F₂Na₉O₂₀Si₄U₃ (P2/m, #10)
functional: r²SCAN+U
n(O 2p) per atom summed over filled states: 4.9
oxygen 2p band centre (filled states only, valence band top at zero): -4.12 eV
n(F 2p) per atom summed over filled states: 5.8
fluorine 2p band centre (filled states only, valence band top at zero): -4.12 eV

CuGaTiZn (Pmmm, #47)
functional: r²SCAN
real dielectric function ε_1(633 nm): 1.5
absorptive part ε_2 of the complex permittivity for 633 nm light: 12